First-principles data

crystal; symmetry; functional; result
MgSnPAs; I212121; GLLB-SC; calculated band gap 1.96 eV
ordered NaMgP₀.₅Sb₀.₅; P4mm, No. 99; PET-MAD-S 1.6 (machine-learned potential); formation energy -0.70 eV per atom